Calculated properties

Task: estimate the PBE result for the hexagonal ScCrC₂(11-20) surface [P6₃/mmc, No. 194] (8.1 Å thick film) (remark: doubtful).
Answer: DOS near EF (about ±0.2 eV) 0.648 states/eV per atom

Q: What does PBE give for the rhombohedral Nb₂CN(11-20) surface [R-3m, No. 166] (9.5 Å thick film)?
A: The DOS near EF (about ±0.2 eV) is 0.484 states/eV per atom.

Task: estimate the PBEsol result for the (110) surface of TaNbC2 [P4/mmm] (4.4 Å film) (remark: doubtful).
Answer: DOS near EF (about ±0.2 eV) 0.390 states/eV per atom

Task: estimate the PBEsol+U result for the rocksalt nickel oxide(001) surface (8.2 Å thick film) (remark: doubtful).
Answer: DOS near EF (about ±0.2 eV) 0.613 states/eV per atom

Q: What does r²SCAN give for trigonal InBNSb [P3m1, No. 156]?
A: The DOS near EF (about ±0.2 eV) is 0.114 states/eV per atom.

Task: estimate the PBE result for the (001) surface of HfZrN2 [I41/amd] (9.0 Å film).
Answer: DOS near EF (about ±0.2 eV) 0.410 states/eV per atom

Task: estimate the PBEsol result for the hexagonal LaRu₃SiSb(11-20) surface [P-6m2, No. 187] (11.5 Å thick film).
Answer: DOS near EF (about ±0.2 eV) 0.828 states/eV per atom

Task: estimate the PBE result for the Cu3Au-type Ag₃Au(111) surface (4.8 Å thick film) (remark: doubtful).
Answer: DOS near EF (about ±0.2 eV) 0.263 states/eV per atom

Task: estimate the r²SCAN result for the (010) surface of ZrPtSi2 [Pmc21] (13.8 Å film).
Answer: DOS near EF (about ±0.2 eV) 0.609 states/eV per atom

Task: estimate the PBE result for the B20 manganese monosilicide(001) surface (6.7 Å thick film).
Answer: DOS near EF (about ±0.2 eV) 0.578 states/eV per atom, spin polarisation of the electronic states near the Fermi level -40.07 % and maximum local spin moment 2.711 μB

Task: estimate the LDA result for the (010) surface of FeB-type TiSi [Pnma] (5.5 Å film).
Answer: DOS near EF (about ±0.2 eV) 0.641 states/eV per atom

Q: What does PBE give for monoclinic WMo₆ [C2/m, No. 12]?
A: The DOS near EF (about ±0.2 eV) is 0.618 states/eV per atom.

Task: estimate the PBE result for a film with its surfaces parallel to the (010) planes of ordered Hf₀.₅Ti₀.₅Si (~10 Å thick, indexed on the ordered crystal's axes, outermost Hf replaced by Ta).
Answer: DOS near EF (about ±0.2 eV) 0.684 states/eV per atom, spin polarisation of the electronic states near the Fermi level -7.83 % and maximum local spin moment 0.083 μB

Q: What does LDA give for tetragonal HfCoNiSi₂ [I-4m2, No. 119]?
A: The DOS near EF (about ±0.2 eV) is 0.785 states/eV per atom, the spin polarisation of the electronic states near the Fermi level is 1.11 % and the maximum local spin moment is 0.072 μB.

Q: What does PBEsol give for the CsCl-type IrAl(110) surface (8.5 Å thick film)?
A: The DOS near EF (about ±0.2 eV) is 0.415 states/eV per atom.

Task: estimate the r2SCAN+rVV10 result for a freestanding sheet of monoclinic NbW₂S₄Se₂ [Cm, No. 8] (layer count 2).
Answer: DOS near EF (about ±0.2 eV) 0.372 states/eV per atom

Q: What does PBE+D3 give for the (111) surface of Ag [Fm-3m] (9.4 Å film)?
A: The DOS near EF (about ±0.2 eV) is 0.300 states/eV per atom.

Task: estimate the LDA result for a sheet of 1T-PtSe2 [P-3m1] (4 layers) (remark: doubtful).
Answer: DOS near EF (about ±0.2 eV) 0.193 states/eV per atom

Task: estimate the PBEsol result for the (11-20) surface of HfWN2 [P-6m2] (7.4 Å film).
Answer: DOS near EF (about ±0.2 eV) 0.558 states/eV per atom

Q: What does PBE give for a film with its surfaces parallel to the (001) planes of W₂Mo₅ (around 10 Å thick, {411} surface in the parent cubic setting)?
A: The DOS near EF (about ±0.2 eV) is 0.877 states/eV per atom.

Q: What does PBE give for the L11 PtCu(11-20) surface [R-3m, No. 166] (6.8 Å thick film) (remark: doubtful: the k-mesh, or the interpolation on it, may be too coarse)?
A: The DOS near EF (about ±0.2 eV) is 0.720 states/eV per atom.

Task: estimate the r2SCAN+SOC result for a freestanding sheet of monoclinic TiSnSSe₃ [Pm, No. 6] (layer count 2).
Answer: DOS near EF (about ±0.2 eV) 0.200 states/eV per atom

Task: estimate the rev-vdW-DF2 result for the tetragonal VCo₃(100) surface [I4/mmm, No. 139] (5.2 Å thick film) (remark: doubtful).
Answer: DOS near EF (about ±0.2 eV) 1.586 states/eV per atom, spin polarisation of the electronic states near the Fermi level -38.48 % and maximum local spin moment 1.476 μB

Task: estimate the PBE result for the (110) surface of Heusler LiPd2Ge [Fm-3m] (4.2 Å film).
Answer: DOS near EF (about ±0.2 eV) 0.425 states/eV per atom

Q: What does r²SCAN give for the monoclinic WMo₂C₃(010) surface [Cm, No. 8] (5.8 Å thick film)?
A: The DOS near EF (about ±0.2 eV) is 0.490 states/eV per atom.

Task: estimate the PW91 result for a film with its surfaces parallel to the (111) planes of molybdenum (thickness ≈ 13 Å, In substituted for the outermost Mo).
Answer: DOS near EF (about ±0.2 eV) 0.904 states/eV per atom

Q: What does LDA give for the tetragonal BaMn₂Sb₂(101) surface [I4/mmm, No. 139] (8.4 Å thick film) (remark: not the ground state)?
A: The DOS near EF (about ±0.2 eV) is 0.775 states/eV per atom, the spin polarisation of the electronic states near the Fermi level is 1.77 % and the maximum local spin moment is 2.489 μB.

Task: estimate the r²SCAN result for rhombohedral Ti₂PbBiO₆ [R3, No. 146].
Answer: DOS near EF (about ±0.2 eV) 0.328 states/eV per atom

Q: What does r2SCAN+D3(BJ) give for a freestanding sheet of 2H-niobium disulfide [P6₃/mmc, No. 194] (1 ML)?
A: The DOS near EF (about ±0.2 eV) is 0.930 states/eV per atom.

Task: estimate the LDA result for the orthorhombic indium(001) surface [Cmce, No. 64] (5.1 Å thick film) (remark: doubtful).
Answer: DOS near EF (about ±0.2 eV) 0.532 states/eV per atom

Q: What does RPBE give for the alpha-zirconium(0001) surface [P6₃/mmc, No. 194] (7.7 Å thick film)?
A: The DOS near EF (about ±0.2 eV) is 1.810 states/eV per atom.

Q: What does r2SCAN+rVV10 give for orthorhombic Mo₃Al [Immm, No. 71]?
A: The DOS near EF (about ±0.2 eV) is 0.721 states/eV per atom and the Fermi velocity averaged over the Fermi surface is 3.909 10⁵ m/s.